## Mn8Co10NiPd (space group I4/mmm), +2.4% biaxial strain in the (001) plane
DFT-LDA results
density of states within about 0.4 eV of the Fermi level: 1.368 states/eV per atom
spin polarisation near the Fermi level: 18.14 %
largest spin moment on one atom: 2.507 μB